DFT results

With DFT-r2SCAN, we obtain for I in an interstitial position in palladium [No. 225] (other low-energy I position, CN = 7 (Pd), 1.79 Å to the nearest regular Pd lattice site) (remark: run without spin, though r2SCAN would give the crystal moments) a minimum I-Pd distance of 2.37 angstrom.